r²SCAN+rVV10 gives PbAt2 (#166) a layer ionisation energy of 6.10 eV, a layer electron affinity of 3.71 eV, a layer thickness between outermost nuclei of 3.95 Å, a layer strain when freed of 0.0 %, a layer spacing in the crystal of 7.31 Å and a shortest contact between layers of 4.28 Å. r²SCAN with HSE06 band edges gives O replacing Sb (O_Sb) in Zn2Si2SbAs3 (#5) a transition level above valence band (+1/-1) of 0.89 eV and a transition level below conduction band (+1/-1) of 0.49 eV. hybrid DFT (HSE06) gives Cu on Zn's site next to interstitial Li in wurtzite ZnO (P63mc) a binding energy (positive if they attract) (Fermi level at the valence band's top) of -0.04 eV, a binding energy (positive if they attract) (Fermi level at mid-gap) of 0.16 eV, a binding energy (positive if they attract) (Fermi level at the conduction band's bottom) of 1.06 eV and a binding energy (positive if they attract) (between neutral defects) of 1.06 eV. DFT (r2SCAN) predicts that the (1 0 -1) face of YIrO4 (#14) (2 O termination above O, from the bulk band edges) has an electron affinity of 5.78 eV. r²SCAN+rVV10 with HSE06 band edges predicts that a missing Se atom (V_Se) in MgCdTeSe (#160) (in the growth environment that most promotes this defect) (remark: further charges may be stable) has a formation energy with Fermi level at valence band top (charge +2) of 0.72 eV, a formation energy with Fermi level at valence band top (charge 0) of 1.77 eV, a formation energy with Fermi level at valence band top (charge -1) of 3.68 eV and a formation energy with Fermi level at valence band top (charge -2) of 5.98 eV. r²SCAN+rVV10 predicts that a statistically disordered mixed crystal of CdxGe1−xSe (x = 0.864) (#186) has a volume of 28.3 Å³ per atom. r²SCAN with HSE06 band edges gives the Y self-interstitial (Y_i) in Y3CuO6 (#2) (host decomposition products as atomic reservoirs) (remark: further charges may be stable) a formation energy with Fermi level in mid gap of 2.31 eV. r²SCAN+rVV10 predicts that the (01-13) face of Ge2Sb2Se5 (#164) (GeSbSe2 termination above Se) has a surface energy of 0.31 J/m². r²SCAN+rVV10 predicts that the (0 1 0) face of Ba2MnScS5 (#36) (S termination above S and Mn) has a work function of 5.15 eV. DFT (r2SCAN) predicts that a neutral Ge vacancy in Pr2Zn6Ge3 (P-62m) (Ge-rich) has a unrelaxed formation energy of 2.39 eV. DFT (r2SCAN) gives the (1 1 0) face of Ca2PdO4 (#55) (Ca termination above O and O) an outer atoms move out from slab middle (Ca) of -0.30 Å. DFT (r2SCAN) predicts that a statistically disordered mixed crystal of FeSi1−xRhx (x = 0.767) (#221) (remark: The cell didn't keep the structure that is given, since its atoms moved up to 1.5 Å from their sites and it was strained by 24%, so its values are those of a distorted form) has a mean sizes of spin moments in atomic spheres (Fe) of 3.05 μB, a mean sizes of spin moments in atomic spheres (Rh) of 0.86 μB and a mean sizes of spin moments in atomic spheres (Si) of 0.08 μB. r²SCAN+rVV10 gives ZrHTeBr (#160) a layer strain when freed of 0.0 %, a layer spacing in the crystal of 7.25 Å and a shortest contact between layers of 4.01 Å. DFT (r2SCAN) predicts that a neutral missing Al atom (V_Al) in Ba3Al2Ge2 (#71) (Al-rich conditions) has a unrelaxed formation energy of 1.83 eV. r²SCAN with HSE06 band edges gives interstitial H (H_i) in Zn2Sn2As3N (#5) (in the growth environment that most promotes this defect) a formation energy with Fermi level in mid gap of 0.34 eV. r²SCAN+rVV10 gives BiInCl6 (#5) a layer electron affinity of 3.73 eV, a layer thickness between outermost nuclei of 2.96 Å, a layer spacing in the crystal of 5.90 Å and a shortest contact between layers of 3.59 Å.